MgZn2O3 [#8]
functional: DFT (PBEsol)
E − E(Cmc21 order, 56% unlike pairs): 1.435 meV/atom